The (001) face of tetragonal Zr₂ScC₃ (I4/mmm) (13.8 Å thick layer) was studied in GGA-PBE, where its work function equals 4.49 eV.